Calculated properties

We ran r2SCAN+U+rVV10 on rhombohedral Co3MnO8 (space group R-3m, #166) and found that its cell volume per atom is 10 Å³/atom.

When magnesium incorporated on the silicon sublattice complexed with zirconium incorporated on the silicon sublattice (Mg_Si–Zr_Si) in α-quartz SiO2 (space group P3221, #154) is calculated with HSE06, the metastable E(2−/−) - E_VBM is 3.48 eV and the metastable E_CBM - E(2−/−) is 4.30 eV.

When a vacant oxygen site (Va_O) in ilmenite-type MgGeO3 (space group R-3, #148) (in the growth that favours it most) is calculated with r2SCAN with HSE06 band edges, the energy of formation for net charge +2 with the electron chemical potential at the VBM is -3.77 eV, the energy of formation for net charge +1 with the electron chemical potential at the VBM is -0.64 eV, the energy of formation for net charge 0 with the electron chemical potential at the VBM is 2.65 eV, the energy of formation for net charge -1 with the electron chemical potential at the VBM is 8.36 eV and the energy of formation for net charge -2 with the electron chemical potential at the VBM is 14.30 eV.

When the (101) face of monoclinic La4N2Se3 (space group C2/c, #15) (N termination above LaSe, from the bulk band edges) is calculated with HSE06, the ionisation energy is 4.7 eV.

When tin incorporated on the hafnium sublattice complexed with a vacant hafnium site (Sn_Hf–Va_Hf) in baddeleyite-type HfO2 is calculated with PBE0 (remark: the host may rearrange around Sn_Hf–v_Hf(-1); the host may rearrange around Sn_Hf–v_Hf(-2); Sn_Hf–v_Hf can rearrange into a lower defect), the E(2−/−) - E_VBM is 2.39 eV.

When the (110) face of orthorhombic C6H12Cl2GeSe2 (space group Cmc21, #36) (H termination above Ge) is calculated with r2SCAN+rVV10, the surface relaxation Δz of the outer H atoms (relative to the slab center, outward positive) is 0.09 Å.

When the (011) face of orthorhombic Co4Al3Ge (space group Pmmm, #47) (a half-occupied layer of CoAl termination above CoAl and CoGe) is calculated with r²SCAN, the avg. surface energy γs is 2.49 J/m2 and the mean surface stress (fxx + fyy)/2 (tension positive) is 2.5 N/m.

We ran r2SCAN with HSE06 band edges on nitrogen incorporated on the sulfur sublattice (N_S) in monoclinic TlAlGeS3 (space group P21/m, #11) (site 2e at 0.64 0.25 0.4) and found that its E(−/0) - E_VBM is 0.01 eV and its E_CBM - E(−/0) is 1.10 eV.

We ran DD-RSH-CAM on Cu vacancy in Cu2BeSiS4 (space group I-42m) and found that its E(−/0) - E_VBM is 0.15 eV and its E_CBM - E(−/0) is 3.14 eV.

When vanadium incorporated on the copper sublattice in orthorhombic Cu2HgSiSe2S2 (space group Fmm2, #42) is calculated with HSE06 (remark: further charges may be stable), the E(+/2+) - E_VBM is 0.24 eV and the E_CBM - E(+/2+) is 1.08 eV.

When a small hole polaron in cubic Li2O (space group Fm-3m, #225) is calculated with r²SCAN, the polaron binding energy is 0.48 eV, the level energy relative to the VBM (E − E_VBM) is 1.34 eV and the distortion energy E_dist is 0.86 eV.

We ran r²SCAN on the (001) surface of LiBeAs (space group P4/nmm) (ending in Li over As) and found that its specific surface energy is 0.4 J/m2.

We ran r2SCAN+rVV10 on a neutral vacant chlorine site (Va_Cl) in triclinic C18H18ClFeN (space group P-1, #2) (Cl-rich) and found that its unrelaxed E_form is 3.18 eV and its ΔM_net is 1 Bohr magnetons.

We ran r²SCAN on the (100) face of B1 AgCl (AgCl termination above AgCl, from the bulk band edges) and found that its E_vac − E_CBM is 4.2 eV. In the lab, AgCl (Fm-3m) shows an electron affinity of 3 eV.

When the (021) surface of Au2Al (space group Pnnm) (ending in Au2Al over Au) is calculated with r²SCAN, the direction-averaged surface stress (tensile positive) is 0.9 N/m.

When the hydrogen interstitial (H_i) in α-Bi2Mo3O12 is calculated with r2SCAN with HSE06 band edges, the zero-phonon line (ZPL) for hole capture at q = 0 is 2.87 eV, the Franck–Condon relaxation energy on hole trapping by the 0 charge state is 0.93 eV, the PL peak position for radiative hole capture by the 0 charge state is 1.94 eV and the emission bandwidth at 300 K for hole capture by a center of charge 0 is 0.64 eV.